First-principles data

Q: What does r2SCAN give for a Zn atom (bonded to 4 O; 3.87 Å from the defect) at an O vacancy (charge 0; the missing O was bonded to 1 In and 2 Zn; nearest metals Zn at 1.7 Å, Zn at 1.7 Å, In at 2.5 Å, Ga at 3.6 Å and Zn at 3.6 Å) in a-InGaZnO$_4$ model prepared by cooling at 270 K/ps (remark: not checked against measurements; a learned potential made the glass; with the core hole its sign may differ)?
A: The ΔE$_B$(Zn 1s, initial state) with respect to the pristine-film Zn average is -0.41 eV and the Zn 1s binding energy shift in the initial-state approximation, relative to the same atom without the defect is -0.18 eV.